Computed values

tetragonal Mn$_2$CoAl$_3$ [P4/mmm, No. 123]
functional: WC
remark: doubtful: it includes the strain energy of another functional's geometry
heat of formation: -0.35 eV per atom